We ran the study of a defect (r²SCAN, against HSE06's band edges) on an interstitial H atom in ordered In0.25Al0.75Sb0.75As0.25 (space group Pmc21) and found that its defect's formation energy in mid-gap, under the growth that favours it is 1.30 eV.

When an interstitial H atom in Cu2SiTe3 (space group Cc) is calculated with the study of a defect (r²SCAN, against HSE06's band edges), the defect's formation energy in mid-gap, under the growth that favours it is 1.08 eV.

We ran the study of a defect (r²SCAN, against HSE06's band edges) on P on S's site in chalcopyrite AgAlS2 (space group I-42d) and found that its defect's formation energy in mid-gap, under the growth that favours it is 1.15 eV.

We ran the study of a defect (r²SCAN, against HSE06's band edges) on an interstitial H atom in Bi3VO7 (space group P-1) and found that its defect's formation energy in mid-gap, under the growth that favours it is 0.19 eV.